Simulation summary

Cu self-diffusion along the coincidence interface of Cu(111) with Ta-terminated trigonal Ta2N(0001) (matched at 13:9 surface cells, rotated by 13.9°, Ta2N strained by -1.2% and -1.2%) was studied in r2SCAN meta-GGA (remark: this method missed its lab check; an idealized interface), where its V_Cu formation energy equals 0.22 eV and its self-interstitial formation energy E_f^SIA of Cu equals 2.43 eV.
Within r2SCAN+rVV10, a short-circuited Mo(110)/Hf0.5Zr0.5O2(001)/Mo(110) capacitor with a polar Pca2_1 film (8-cation-plane ordered-alloy film, bcc Mo electrodes strained to the film's in-plane lattice, abrupt monodomain model, P referenced to cubic fluorite, top electrode's interfacial plane replaced by Pt, polarization directed toward the top interface) (remark: not checked against measurements; an electrode reconstructed) is found to have a top-interface electron barrier change from the unmodified interface of 1.73 eV.